MoIr [Amm2, No. 38] / vdW-DF-C09 / computed bandgap energy: 0.0 eV; vs experiment: MoIr (Pmma): band gap 0 eV (a metal, no gap)
InGaB2N4 [I-42m, No. 121] / DFT-HSE06 / computed bandgap energy: 3.3 eV
TiSi2C3 [P3m1, No. 156] / GW (G0W0@PBE) / computed bandgap energy: 1.7 eV
Mg2SiO4 [P-3m1], +1.5% biaxial strain in the (0001) plane / GW (G0W0@r2SCAN) / computed bandgap energy: 7.7 eV; vs experiment: unstrained Mg2SiO4 (forsterite, olivine, Pnma): band gap 8.8 eV (approximate)
LiSrRhF6 [P312] / AM05 / computed bandgap energy: 2.0 eV
HfMoGe4 [C2/m], on the lattice of NbMoGe4 / LDA (VWN) / computed bandgap energy: 0.0 eV
TiO2 [P21/c, No. 14], constrained to the HfO2 lattice / DFT-PBEsol (remark: doubtful: a control may not isolate what it is meant to, or may not be quite as described) / computed bandgap energy: 2.6 eV; vs experiment: unstrained TiO2 (phase not stated): band gap 3.0 eV (298 K)
SnHfSi2O8 [Cmmm, No. 65] / DFT (LDA) / computed bandgap energy: 3.1 eV
Au5Ag [Cmmm, No. 65], under uniaxial strain of +1% in the [010] direction / r2SCAN+SOC / computed bandgap energy: 0.0 eV
NiGeO3 [R3c], on the lattice of NiSnO3 / DFT-PBEsol / computed bandgap energy: 0.0 eV
ZnAgAl2 [P4/mmm, No. 123] / DFT-HSE06 / computed bandgap energy: 0.0 eV
ZnGeS2 [P3m1, No. 156] / DFT-HSE06 / computed bandgap energy: 2.0 eV
Ir5Ni [P4/mmm, No. 123], ε_biax = +2% in the (110) plane / HSE12 / computed bandgap energy: 0.0 eV
BeHgS2 [Cm], -0.75% biaxial strain in the (001) plane / DFT-PBEsol / computed bandgap energy: 1.1 eV
Cs2NaCdF6 [Fm-3m, No. 225], external pressure of 4 GPa / DFT-HSE06 (remark: doubtful: a missing or small moment may come from starting with too little spin, or none) / computed bandgap energy: 0.0 eV
Mg2HgCd2S5 [I-4m2, No. 119], external pressure of 1.5 GPa / HSEsol / computed bandgap energy: 2.1 eV
ZrRuIrSi2 [I-4m2, No. 119], constrained to the ZrRuCoSi2 lattice / DFT-HSE06 / computed bandgap energy: 0.0 eV
HfZrSnS6 [R3, No. 146], external pressure of 0.5 GPa / HSE06+D3(BJ) / computed bandgap energy: 1.1 eV
KNaTl2I4 [P2/m, No. 10], +3% uniaxial deformation along [100], cell otherwise fixed / DFT-PBEsol / computed bandgap energy: 2.6 eV
CaY2O4 [Cmcm] / RS-DDH / computed bandgap energy: 5.6 eV
SrAs2Se2S2 [P1, No. 1] / r2SCAN+D3(BJ)-ATM / computed bandgap energy: 1.4 eV
RbC2O2 [C2/m, No. 12] / DD-RSH-CAM / computed bandgap energy: 6.3 eV
Sb2Se [P4/nmm, No. 129] / HSE06+D3(BJ) / computed bandgap energy: 0.0 eV
NbSi2C3 [P63mc, No. 186] / HSE12+SOC / computed bandgap energy: 0.0 eV